Computed values

Calculations on aluminum diffusion via vacancies in IrAl (Pm-3m) (self-diffusion) with RPBE on r2SCAN geometries (remark: not checked against measurements; an upper bound; activation energies built on it missed their lab check) yield an E_m (3D) of 2.18 eV.

Calculations on the W surface vacancy of Si-terminated WSi2(001) in the C11b structure (without reconstruction, thermodynamically most stable termination) with RPBE (remark: the same calculation in r2SCAN missed its lab check on pure metals' adatoms; a lower path may exist; may not be converged with the cell's size; this ideal face wouldn't be stable in equilibrium) yield an E_m of 1.69 eV.

Calculations on zinc diffusing by the vacancy mechanism in Pd2Si (palladium silicide) (P-62m) (substitutional on the Pd site, paired with V_Pd) with DFT-r2SCAN (remark: not checked against measurements; activation energies built on it missed their lab check) yield a migration barrier within the (001) plane of 1.06 eV, an upper bound on the migration barrier for three-dimensional diffusion of 1.27 eV and a highest saddle-point energy for solute jumps, relative to the most stable solute–vacancy pair of 0.20 eV.

Calculations on zirconium diffusing by the vacancy mechanism in NiAl (nickel monoaluminide) (Pm-3m) (starting from Zr_Ni + V_Ni, lowest-energy pair with Zr moved to the Al site) with DFT-r2SCAN (remark: not checked against measurements; an upper bound; activation energies built on it missed their lab check) yield an E_m (3D) of 2.72 eV and a highest saddle-point energy for solute jumps, relative to the most stable solute–vacancy pair of 0.97 eV.

With optB86b-vdW on r2SCAN geometries, we obtain for interstitial gold diffusion in TiSi (titanium monosilicide) (Pnma) (cell edges ordered b < c < a) (remark: not checked against measurements) an E_m along [010] of 1.98 eV, an E_m (3D) of 2.36 eV, a solution energy at the highest saddle point, relative to bulk Au of 6.17 eV, a true interstitial energy above the ground-state configuration on a host lattice site of 0.48 eV and an activation energy for migration as a true interstitial, with no stop on a host atom's site of 1.50 eV.

With PBEsol on r2SCAN geometries, we obtain for Cr migration by the vacancy mechanism in Ru2Al3 (I4/mmm) (on Ru's site, paired with a vacancy of Ru) (remark: not checked against measurements; an upper bound; activation energies built on it missed their lab check) a migration barrier within the (001) plane of 3.11 eV, an upper bound on the migration barrier for three-dimensional diffusion of 6.47 eV and a highest saddle-point energy for solute jumps, relative to the most stable solute–vacancy pair of 2.81 eV.

Calculations on lithium diffusing by the vacancy mechanism in VN (vanadium mononitride) (P-6m2) (on the V sublattice, in a pair with one V vacancy) with PBEsol on r2SCAN geometries (remark: not checked against measurements; a structure wasn't relaxed in its final electronic state; activation energies built on it missed their lab check) yield a migration barrier within the (001) plane of 2.16 eV, an upper bound on the migration barrier for three-dimensional diffusion of 3.32 eV and a highest saddle-point energy for solute jumps, relative to the most stable solute–vacancy pair of 0.51 eV.

With DFT-r2SCAN, we obtain for diffusion of the Ni vacancy along the coincidence interface of Si-terminated NiSi2(111) with Ta-terminated WC-type TaN(0001) (coincidence-site match of 7:12 surface cells, θ = 10.9°, TaN strain -1%, -1%) (remark: this method missed its lab check; an idealized interface) an E_m along [-101] of 1.62 eV, an E_m along [1-21] of 1.62 eV, an excess migration barrier over bulk for the easiest direction of -0.60 eV and a migration barrier in the easiest direction minus the bulk's, plus the segregation energy of -1.18 eV.